{"compound": "BaOs₂O₆", "space_group": "P3̄1m, No. 162", "method": "HSE06 hybrid DFT", "calculated bandgap energy [eV]": 2.2}
{"compound": "Hf₂SnO₆", "space_group": "Pbcn, No. 60", "method": "r2SCANh", "average volume per atom [A^3/atom]": 12}
{"compound": "RbAgS", "space_group": "Pnma, No. 62", "method": "HSE06 hybrid DFT", "calculated lowest direct bandgap [eV]": 3.21}
{"compound": "Rb2CuInCl6", "space_group": "Fm-3m", "method": "r2SCAN meta-GGA", "ΔEf [eV per atom]": -1.6}
{"compound": "K₂CuIO₆", "space_group": "Fm3̄m, No. 225", "method": "r2SCAN meta-GGA", "magnetization M [μB/atom]": 0.2}
{"compound": "MgRh₂Se₄", "space_group": "Fd3̄m, No. 227", "method": "HSE06 hybrid DFT", "calculated lowest direct bandgap [eV]": 1.76}
{"compound": "Ba₂Cu₂ThSe₅", "space_group": "C2/m, No. 12", "method": "r2SCAN meta-GGA", "calculated lowest direct bandgap [eV]": 1.08}
{"compound": "BeAl2Se4", "space_group": "R3m", "method": "HSEsol", "ΔEf [eV per atom]": -0.9}
{"compound": "Ba2LaNbO6", "space_group": "Fm-3m", "method": "r2SCAN meta-GGA", "ΔEf [eV per atom]": -3.3}
{"compound": "MoOsB", "space_group": "Pnma", "method": "DFT (PBE)", "magnetization M [μB/atom]": 0.0}
{"compound": "LiNiBr₃", "space_group": "R3c, No. 161", "method": "r2SCAN+U+rVV10", "crystallographic density Dx [g cm⁻³]": 4.65, "energy relative to the most stable decomposition products [meV atom⁻¹]": 67}
{"compound": "Zn₄N₂ICl", "space_group": "Pmn2₁, No. 31", "method": "DD-RSH-CAM with spin-orbit coupling", "calculated lowest direct band-to-band transition energy minus band gap in DD-RSH-CAM [eV]": 0.08}
{"compound": "Ti₂Mn₂BeSi", "space_group": "C2/m, No. 12", "method": "r2SCAN meta-GGA", "magnetization M [μB/atom]": 0.4}
{"compound": "CaScMoO₄", "space_group": "Pnma, No. 62", "method": "r2SCAN+U", "ΔEf [eV per atom]": -3.1}
{"compound": "TiNbV", "space_group": "Fmm2, No. 42", "method": "r2SCAN meta-GGA", "largest local moment [Bohr magnetons]": 1.48, "magnetization [T]": 0.00, "abs((N_↑ − N_↓)/(N_↑ + N_↓)) at EF [%]": 0.0, "energy advantage of parallel spin alignment over the best alternative arrangement [meV per magnetic atom]": -68}
{"compound": "BaHfN₂", "space_group": "P4/nmm, No. 129", "method": "r2SCANh", "ΔEf [eV per atom]": -1.6}
{"compound": "HgHI", "space_group": "P4/nmm, No. 129", "method": "r2SCAN+D4", "ΔEf [eV per atom]": -0.1}
{"compound": "LuBiSe3", "space_group": "R3m", "method": "vdW-DF3-opt2", "calculated bandgap energy [eV]": 1.0}
{"compound": "CrSeI", "space_group": "F4̄3m, No. 216", "method": "r2SCAN meta-GGA", "ΔEf [eV per atom]": -0.7}
{"compound": "MgFe₂F₇", "space_group": "P1̄, No. 2", "method": "r2SCAN+U", "calculated bandgap energy [eV]": 0.7}
{"compound": "SrInSiH", "space_group": "P3m1, No. 156", "method": "r2SCANh", "average volume per atom [A^3/atom]": 21}
{"compound": "KTlU₂O₆", "space_group": "Fm3̄m, No. 225", "method": "r2SCAN meta-GGA", "largest local moment [Bohr magnetons]": 0.92, "magnetization [T]": 0.00, "energy advantage of parallel spin alignment over the best alternative arrangement [meV per magnetic atom]": -15}
{"compound": "LiTlGe2O6", "space_group": "P-31c", "method": "HSE06 hybrid DFT", "calculated lowest direct bandgap [eV]": 2.53}
{"compound": "NaB₂F₇", "space_group": "Cm, No. 8", "method": "r2SCAN meta-GGA", "average volume per atom [A^3/atom]": 14}
{"compound": "lithium hexafluoroniobate (LiNbF₆)", "space_group": "C2/m, No. 12", "method": "r2SCAN meta-GGA", "magnetization M [μB/atom]": 0.0}
{"compound": "W2Br3Cl3", "space_group": "Pmmn", "method": "r2SCAN+U+rVV10", "ΔEf [eV per atom]": -0.8}
{"compound": "KZnP", "space_group": "P6₃/mmc, No. 194", "method": "derived from G0W0 with the Wannier-Mott model (from r2SCAN)", "calculated optical bandgap mismatch relative to a target of 3.1 eV [eV]": 1.25}
{"compound": "Li₂LaAs₂", "space_group": "P3̄m1, No. 164", "method": "r2SCAN meta-GGA", "crystallographic density Dx [g cm⁻³]": 4.32, "energy relative to the most stable decomposition products [meV atom⁻¹]": 146, "E_coh per atom [eV per atom]": 3.61, "DOS at EF [per eV per atom]": 0.76}
{"compound": "Mn₄CuAl₃", "space_group": "I4/mmm, No. 139", "method": "r2SCAN meta-GGA", "largest local moment [Bohr magnetons]": 3.13, "magnetization [T]": 1.32, "abs((N_↑ − N_↓)/(N_↑ + N_↓)) at EF [%]": 53, "energy advantage of parallel spin alignment over the best alternative arrangement [meV per magnetic atom]": 18.5}
{"compound": "CaLu2O4", "space_group": "Cmcm", "method": "DFT (PBEsol)", "remark": "without LO-TO splitting", "highest Γ-point phonon frequency [cm⁻¹]": 612}
{"compound": "ScNiSi", "space_group": "P4/nmm, No. 129", "system": "nonmagnetic calculation", "method": "r2SCAN meta-GGA", "ΔEf [eV per atom]": -0.8}
{"compound": "ytterbium orthotantalate (YbTaO₄)", "space_group": "C2/c, No. 15", "method": "r2SCAN meta-GGA", "driving force (−ΔE) for reaction with solid Si [eV per Si atom]": 1.57, "mass of Si taken up in step 1 relative to initial sample mass [%]": 2.0}